Calculated properties

1. Y2BiNiO6 (space group P1): r2SCAN+U+rVV10 formation energy with respect to competing phases 60 meV/atom